Simulation summary

r2SCAN meta-GGA gives the Si–Be complex (SiB–BeB) in cubic boron monoarsenide (F4̄3m) (ground-state configuration in each charge state) (remark: not checked against measurements) a defect relaxation volume for q = 0 of 19.2 Å^3, a lowest (most negative or least positive) strain derivative of the formation energy among defect orientations, (001) biaxial tension, q = 0 of -264 meV/%, a largest (most positive or least negative) strain derivative of the formation energy among defect orientations, (001) biaxial tension, q = 0 of -251 meV/%, a dE_f/dε for uniaxial stress ∥ [110] (ε > 0 in tension, q = 0, min. over orientations) of -130 meV/% and a rate of change of the formation energy with uniaxial-stress tensile strain along [110], q = 0, highest value over orientations of -117 meV/%.
HSE06 hybrid DFT predicts that a substitutional Y impurity at the Ga site (YGa) in ZB gallium monoarsenide (ground-state configuration in each charge state) has a defect relaxation volume for q = 0 of 20.9 Å^3, a dE_f/dε for biaxial strain in the (001) plane, tension positive, q = 0 of -108 meV/% and a dE_f/dε (uniaxial stress ∥ [110], tensile ε > 0, q = 0) of -53 meV/%.
HSEsol predicts that the Sr–Hf complex (SrLa–HfAl) in rhombohedral lanthanum aluminium oxide (R3̄c) (ground-state configuration in each charge state) (remark: rough, as the host's stress is far from linear; not checked against measurements) has a defect relaxation volume for q = 0 of 15.5 Å^3, a dE_f/dε for biaxial strain in the (001) plane, tension positive, q = 0 of -321 meV/%, a dE_f/dε for uniaxial stress ∥ [100] (ε > 0 in tension, q = 0, min. over orientations) of -68 meV/% and a rate of change of the formation energy with uniaxial-stress tensile strain along [100], q = 0, highest value over orientations of -49 meV/%.
r2SCAN meta-GGA gives nitrogen trapped by the aluminum vacancy in Ti₂AlC (P6₃/mmc) (2 Al and 2 Ti around the nitrogen atom) (remark: rough, from a coarse k-mesh) a defect relaxation volume of -2.9 Å^3.
GGA-PBEsol predicts that interstitial Pt in cubic Sc2O3 (Ia-3) (in the lowest form on its migration path) (remark: a rival form or path lies close; not checked against measurements) has a V_rel (q = +2, EF = VBM) of 14.5 Å^3 and a charge-state +2 relaxation volume, Fermi level pinned to the conduction band edge of 16.5 Å^3.
DD-r2SCAN gives the Hf–Ga complex (HfAl–GaAl) in alpha-aluminum(III) oxide (ground-state configuration in each charge state) (remark: not checked against measurements) a V_rel (q = +1, EF = VBM) of 13.0 Å^3, a charge-state +1 relaxation volume, Fermi level pinned to the conduction band edge of 21.0 Å^3, a strain derivative of the defect formation energy, dE_f/dε, for biaxial tension in the (001) plane, q = +1, EF at the VBM of -310 meV/% and a formation energy strain slope, uniaxial tension ∥ [100], q = +1, EF − E_VBM = 0 of -109 meV/%.
HSE06 hybrid DFT predicts that He at an interstitial site (Heᵢ) in cubic boron nitride (at the lowest point of the migration energy curve) (remark: not checked against measurements) has a defect relaxation volume for q = 0 of 3.9 Å^3.
r2SCAN meta-GGA gives N at an interstitial site (Nᵢ) in Ni₂Al₃ (P3̄m1) (alternative low-energy N site with 4 Al neighbours, off-lattice Ni relaxation, 1.32 Å from the closest ideal Ni position) (remark: rough, from a coarse k-mesh) a defect relaxation volume of 3.0 Å^3.
HSE06 hybrid DFT gives the La–Cl complex (LaZr–ClO) in monoclinic zirconium(IV) oxide (ground-state configuration in each charge state) (remark: not checked against measurements) a V_rel (q = -1, EF = VBM) of 17.9 Å^3 and a charge-state -1 relaxation volume, Fermi level pinned to the conduction band edge of 18.5 Å^3.
HSEsol gives the Na–Li complex (NaZn–LiZn) in wurtzite zinc monoxide (ground-state configuration in each charge state) (remark: the pair may not be bound; not checked against measurements) a V_rel (q = -2, EF = VBM) of 1.9 Å^3, a charge-state -2 relaxation volume, Fermi level pinned to the conduction band edge of -2.8 Å^3, a strain derivative of the defect formation energy, dE_f/dε, for biaxial tension in the (001) plane, q = -2, EF at the VBM of -23 meV/% and a formation energy strain slope, uniaxial tension ∥ [100], q = -2, EF − E_VBM = 0 of -6 meV/%.
DD-r2SCAN gives a substitutional Cl impurity at the Se site (ClSe) in zinc-blende ZnSe (ground-state configuration in each charge state) (remark: not checked against measurements) a V_rel (q = +1, EF = VBM) of 5.0 Å^3, a charge-state +1 relaxation volume, Fermi level pinned to the conduction band edge of 16.2 Å^3, a strain derivative of the defect formation energy, dE_f/dε, for biaxial tension in the (001) plane, q = +1, EF at the VBM of -17 meV/% and a formation energy strain slope, uniaxial tension ∥ [110], q = +1, EF − E_VBM = 0 of -9 meV/%.
DD-r2SCAN gives the F–Si complex (Fᵢ–Si_Ge) in germanium-I (ground-state configuration in each charge state) a V_rel (q = +1, EF = VBM) of 15.2 Å^3, a charge-state +1 relaxation volume, Fermi level pinned to the conduction band edge of 23.0 Å^3, a strain derivative of the defect formation energy, dE_f/dε, for biaxial tension in the (001) plane, q = +1, EF at the VBM of -91 meV/%, a minimum ∂E_form/∂ε over orientations, uniaxial tension along [110] with lateral relaxation, charge state +1, Fermi level at Ev of -85 meV/% and a max ∂E_form/∂ε for [110] uniaxial stress, tension positive, maximum taken over orientations, charge state q = +1, εF = VBM of -4 meV/%.
HSE06 hybrid DFT predicts that the F–Ca complex (FO–CaY) in cubic yttrium sesquioxide (ground-state configuration in each charge state) (remark: not checked against measurements) has a V_rel (q = -1, EF = VBM) of 5.4 Å^3 and a charge-state -1 relaxation volume, Fermi level pinned to the conduction band edge of 0.8 Å^3.
DD-r2SCAN predicts that the H–S complex (Hᵢ–S_C) in 4H-carborundum (ground-state configuration in each charge state) (remark: not checked against measurements) has a V_rel (q = +1, EF = VBM) of 12.2 Å^3, a charge-state +1 relaxation volume, Fermi level pinned to the conduction band edge of 12.7 Å^3, a strain derivative of the defect formation energy, dE_f/dε, for biaxial tension in the (001) plane, q = +1, EF at the VBM of -348 meV/%, a minimum ∂E_form/∂ε over orientations, uniaxial tension along [100] with lateral relaxation, charge state +1, Fermi level at Ev of -141 meV/% and a max ∂E_form/∂ε for [100] uniaxial stress, tension positive, maximum taken over orientations, charge state q = +1, εF = VBM of -135 meV/%.
r2SCAN meta-GGA predicts that the vacancy–Hf complex (VO–HfLa) in hexagonal lanthanum sesquioxide (P3̄m1) (ground-state configuration in each charge state) (remark: not checked against measurements) has a V_rel (q = +3, EF = VBM) of -3.1 Å^3, a charge-state +3 relaxation volume, Fermi level pinned to the conduction band edge of -2.2 Å^3, a strain derivative of the defect formation energy, dE_f/dε, for biaxial tension in the (001) plane, q = +3, EF at the VBM of 237 meV/%, a minimum ∂E_form/∂ε over orientations, uniaxial tension along [100] with lateral relaxation, charge state +3, Fermi level at Ev of 45 meV/% and a max ∂E_form/∂ε for [100] uniaxial stress, tension positive, maximum taken over orientations, charge state q = +3, εF = VBM of 47 meV/%.
r2SCAN meta-GGA predicts that a substitutional Pd impurity at the Ga site (PdGa) in 3C-gallium monophosphide (ground-state configuration in each charge state) (remark: the spin is unsure; not checked against measurements) has a defect relaxation volume for q = 0 of -0.6 Å^3, a dE_f/dε for biaxial strain in the (001) plane, tension positive, q = 0 of 4 meV/% and a dE_f/dε (uniaxial stress ∥ [110], tensile ε > 0, q = 0) of 2 meV/%.
r2SCAN meta-GGA predicts that the Te–Se complex (TeSi–SeSi) in elemental silicon-I (ground-state configuration in each charge state) has a defect relaxation volume for q = 0 of 15.9 Å^3, a dE_f/dε for biaxial strain in the (001) plane, tension positive, q = 0 of -122 meV/%, a dE_f/dε for uniaxial stress ∥ [110] (ε > 0 in tension, q = 0, min. over orientations) of -66 meV/% and a rate of change of the formation energy with uniaxial-stress tensile strain along [110], q = 0, highest value over orientations of -48 meV/%.
HSE06 hybrid DFT gives the vacancy–Y complex (VO–YHf) in hafnon (hafnium(IV) silicate) (ground-state configuration in each charge state) (remark: not checked against measurements) a V_rel (q = -1, EF = VBM) of 4.7 Å^3, a charge-state -1 relaxation volume, Fermi level pinned to the conduction band edge of 0.7 Å^3, a strain derivative of the defect formation energy, dE_f/dε, for biaxial tension in the (001) plane, q = -1, EF at the VBM of -92 meV/%, a minimum ∂E_form/∂ε over orientations, uniaxial tension along [100] with lateral relaxation, charge state -1, Fermi level at Ev of -60 meV/% and a max ∂E_form/∂ε for [100] uniaxial stress, tension positive, maximum taken over orientations, charge state q = -1, εF = VBM of -28 meV/%.
r2SCAN meta-GGA predicts that interstitial N in Ni3Al (Pm-3m) (most stable site, N next to 6 Ni) (remark: run without spin, though r2SCAN would give the crystal moments; rough, from a coarse k-mesh) has a defect relaxation volume of 8.4 Å^3.
DD-r2SCAN predicts that Cd on Ga's site next to Mg on Ga's site in wurtzite GaN (P63mc) (in its lowest form at each charge) (remark: not checked against measurements) has a V_rel (q = -1, EF = VBM) of 11.8 Å^3, a charge-state -1 relaxation volume, Fermi level pinned to the conduction band edge of 5.8 Å^3, a strain derivative of the defect formation energy, dE_f/dε, for biaxial tension in the (001) plane, q = -1, EF at the VBM of -275 meV/% and a formation energy strain slope, uniaxial tension ∥ [100], q = -1, EF − E_VBM = 0 of -92 meV/%.
GGA-PBEsol predicts that In at an interstitial site (Inᵢ) in zirconium(IV) silicate (I4₁/amd) (at the lowest point of the migration energy curve) (remark: a rival form or path lies close; not checked against measurements) has a V_rel (q = +3, EF = VBM) of 17.4 Å^3 and a charge-state +3 relaxation volume, Fermi level pinned to the conduction band edge of 29.8 Å^3.
r2SCAN meta-GGA predicts that N on O's site next to a vacancy of O in Si2N2O (Cmc21) (in its lowest form at each charge) (remark: not checked against measurements) has a V_rel (q = +1, EF = VBM) of 8.1 Å^3, a charge-state +1 relaxation volume, Fermi level pinned to the conduction band edge of 18.7 Å^3, a strain derivative of the defect formation energy, dE_f/dε, for biaxial tension in the (001) plane, q = +1, EF at the VBM of -134 meV/% and a formation energy strain slope, uniaxial tension ∥ [100], q = +1, EF − E_VBM = 0 of -34 meV/%.
r2SCAN meta-GGA predicts that the O–Mo complex (Oᵢ–Mo_In) in bixbyite diindium trioxide (ground-state configuration in each charge state) (remark: not checked against measurements) has a V_rel (q = +3, EF = VBM) of 7.2 Å^3, a charge-state +3 relaxation volume, Fermi level pinned to the conduction band edge of 23.4 Å^3, a min. slope of formation energy vs. (001) biaxial tensile strain across orientational variants of the defect, q = +3, EF = VBM of -101 meV/%, a maximum dE_f/dε over defect orientations for biaxial tensile strain in the (001) plane, q = +3, EF at the VBM of -39 meV/%, a minimum ∂E_form/∂ε over orientations, uniaxial tension along [110] with lateral relaxation, charge state +3, Fermi level at Ev of -62 meV/% and a max ∂E_form/∂ε for [110] uniaxial stress, tension positive, maximum taken over orientations, charge state q = +3, εF = VBM of -5 meV/%.
HSEsol predicts that the Li–Ga complex (LiMg–GaMg) in periclase (magnesium monoxide) (ground-state configuration in each charge state) (remark: not checked against measurements) has a defect relaxation volume for q = 0 of -2.2 Å^3, a lowest (most negative or least positive) strain derivative of the formation energy among defect orientations, (001) biaxial tension, q = 0 of 30 meV/%, a largest (most positive or least negative) strain derivative of the formation energy among defect orientations, (001) biaxial tension, q = 0 of 38 meV/%, a dE_f/dε for uniaxial stress ∥ [110] (ε > 0 in tension, q = 0, min. over orientations) of 14 meV/% and a rate of change of the formation energy with uniaxial-stress tensile strain along [110], q = 0, highest value over orientations of 21 meV/%.
r2SCAN meta-GGA predicts that the Hf–Hf complex (HfSi–HfSi) in quartz (silicon(IV) oxide) (P3₂21) (ground-state configuration in each charge state) (remark: not checked against measurements) has a V_rel (q = -1, EF = VBM) of 46.3 Å^3 and a charge-state -1 relaxation volume, Fermi level pinned to the conduction band edge of 31.4 Å^3.
HSE06 hybrid DFT predicts that the H–Li complex (Hᵢ–Li_Be) in wurtzite beryllium monoxide (P6₃mc) (ground-state configuration in each charge state) (remark: not checked against measurements) has a V_rel (q = +1, EF = VBM) of 7.1 Å^3, a charge-state +1 relaxation volume, Fermi level pinned to the conduction band edge of 15.1 Å^3, a strain derivative of the defect formation energy, dE_f/dε, for biaxial tension in the (001) plane, q = +1, EF at the VBM of -92 meV/%, a minimum ∂E_form/∂ε over orientations, uniaxial tension along [100] with lateral relaxation, charge state +1, Fermi level at Ev of -39 meV/% and a max ∂E_form/∂ε for [100] uniaxial stress, tension positive, maximum taken over orientations, charge state q = +1, εF = VBM of -32 meV/%.
DD-r2SCAN predicts that the vacancy–Cl complex (VS–ClS) in zinc-blende ZnS (ground-state configuration in each charge state) (remark: not checked against measurements) has a V_rel (q = +1, EF = VBM) of -7.9 Å^3, a charge-state +1 relaxation volume, Fermi level pinned to the conduction band edge of 2.0 Å^3, a min. slope of formation energy vs. (001) biaxial tensile strain across orientational variants of the defect, q = +1, EF = VBM of 6 meV/%, a maximum dE_f/dε over defect orientations for biaxial tensile strain in the (001) plane, q = +1, EF at the VBM of 49 meV/%, a minimum ∂E_form/∂ε over orientations, uniaxial tension along [110] with lateral relaxation, charge state +1, Fermi level at Ev of -8 meV/% and a max ∂E_form/∂ε for [110] uniaxial stress, tension positive, maximum taken over orientations, charge state q = +1, εF = VBM of 59 meV/%.
HSE06 hybrid DFT predicts that the Li–Ca complex (LiGa–CaGa) in monoclinic gallium sesquioxide (ground-state configuration in each charge state) (remark: not checked against measurements) has a V_rel (q = -2, EF = VBM) of 13.2 Å^3 and a charge-state -2 relaxation volume, Fermi level pinned to the conduction band edge of -1.6 Å^3.
HSE06 hybrid DFT predicts that the Ti–P complex (TiSi–PSi) in β-trisilicon tetranitride (ground-state configuration in each charge state) (remark: not checked against measurements) has a defect relaxation volume for q = 0 of 5.9 Å^3.
HSE06 hybrid DFT gives Sr on Hf's site next to W on Hf's site in HfZrO4 (Pc) (an ordered alloy, in its lowest form at each charge) (remark: not checked against measurements) a defect relaxation volume for q = 0 of 9.4 Å^3, a dE_f/dε for biaxial strain in the (001) plane, tension positive, q = 0 of -175 meV/% and a dE_f/dε (uniaxial stress ∥ [100], tensile ε > 0, q = 0) of -59 meV/%.
DD-r2SCAN predicts that a substitutional W impurity at the Cd site (WCd) in zinc-blende cadmium(II) telluride (ground-state configuration in each charge state) (remark: not checked against measurements) has a V_rel (q = +1, EF = VBM) of -2.7 Å^3, a charge-state +1 relaxation volume, Fermi level pinned to the conduction band edge of 10.7 Å^3, a strain derivative of the defect formation energy, dE_f/dε, for biaxial tension in the (001) plane, q = +1, EF at the VBM of 5 meV/%, a minimum ∂E_form/∂ε over orientations, uniaxial tension along [110] with lateral relaxation, charge state +1, Fermi level at Ev of -9 meV/% and a max ∂E_form/∂ε for [110] uniaxial stress, tension positive, maximum taken over orientations, charge state q = +1, εF = VBM of 14 meV/%.
DD-r2SCAN gives the vacancy–F complex (VO–FO) in alpha-quartz germanium(IV) oxide (ground-state configuration in each charge state) (remark: not checked against measurements) a V_rel (q = +1, EF = VBM) of -11.7 Å^3, a charge-state +1 relaxation volume, Fermi level pinned to the conduction band edge of -4.1 Å^3, a strain derivative of the defect formation energy, dE_f/dε, for biaxial tension in the (001) plane, q = +1, EF at the VBM of 51 meV/%, a minimum ∂E_form/∂ε over orientations, uniaxial tension along [100] with lateral relaxation, charge state +1, Fermi level at Ev of 5 meV/% and a max ∂E_form/∂ε for [100] uniaxial stress, tension positive, maximum taken over orientations, charge state q = +1, εF = VBM of 40 meV/%.